Compound & Space group & System & Functional & Result \\
\hline
ScCo4Ru & F-43m & 99Ru Mössbauer spectrum & r2SCAN & isomer shift against Ru metal (Ru) -0.20 mm/s; quadrupole coupling (Ru) 0.00 mm/s \\
orthorhombic IrRuHf$_2$ & Cmcm, orthorhombic & 99Ru Mössbauer spectroscopy & r2SCAN & isomer shift against Ru metal (Ru) -0.14 mm/s; quadrupole coupling (Ru) 0.32 mm/s; field gradient Vzz (Ru) 4.15 ×10²¹ V/m²; field gradient's asymmetry (Ru) 0.48 \\
monoclinic AlRuLa$_2$ & Cm, monoclinic & 99Ru Mössbauer spectroscopy & r2SCAN & isomer shift against Ru metal (Ru) 0.11 mm/s; quadrupole coupling (Ru) -1.17 mm/s; field gradient Vzz (Ru) -15.1 ×10²¹ V/m²; field gradient's asymmetry (Ru) 0.45 \\
orthorhombic Ga$_4$IrRuSc$_2$ & Amm2, orthorhombic & 99Ru Mössbauer spectroscopy & r2SCAN & isomer shift against Ru metal (Ru) -0.25 mm/s; quadrupole coupling (Ru) 0.20 mm/s; field gradient Vzz (Ru) 2.64 ×10²¹ V/m²; field gradient's asymmetry (Ru) 0.34 \\
orthorhombic RuYLa$_2$ & Pnma, orthorhombic & 99Ru Mössbauer spectroscopy & r2SCAN & isomer shift against Ru metal (Ru) 0.21 mm/s; quadrupole coupling (Ru) 0.44 mm/s; field gradient Vzz (Ru) 5.68 ×10²¹ V/m²; field gradient's asymmetry (Ru) 0.60 \\
hexagonal RuNbAs & P$\bar{6}$2m, hexagonal & 99Ru Mössbauer spectroscopy & r2SCAN & isomer shift against Ru metal (Ru) -0.48 mm/s; quadrupole coupling (Ru) 0.30 mm/s; field gradient Vzz (Ru) 3.86 ×10²¹ V/m²; field gradient's asymmetry (Ru) 0.10 \\
orthorhombic RuNbTa$_{14}$ & Cmmm, orthorhombic & 99Ru Mössbauer spectroscopy & r2SCAN & isomer shift against Ru metal (Ru) 0.01 mm/s; quadrupole coupling (Ru) -0.13 mm/s; field gradient Vzz (Ru) -1.71 ×10²¹ V/m²; field gradient's asymmetry (Ru) 0.64 \\
orthorhombic InRuSc & Cmcm, orthorhombic & 99Ru Mössbauer spectroscopy & r2SCAN & isomer shift against Ru metal (Ru) -0.50 mm/s; quadrupole coupling (Ru) 0.19 mm/s; field gradient Vzz (Ru) 2.39 ×10²¹ V/m²; field gradient's asymmetry (Ru) 0.22 \\